Calculations on Ba incorporated on the Cs sublattice in MoCs₂Cl₄Br₂ (space group I4/mmm, no. 139) (site fraction 1/8) with vdW-DF-cx yield a total spin moment m_s of the cell of 9 Bohr magnetons and a largest atomic spin magnetic moment of 1.800 Bohr magnetons.